Q: What does r2SCAN give for CaPbLu₂O₅ in Cmcm?
A: The formation energy per atom is -3.05 eV atom⁻¹.

Task: estimate the PBE result for Li₃AgI₄ in Pmn2₁.
Answer: magnetic moment per atom 0.00 Bohr magnetons per atom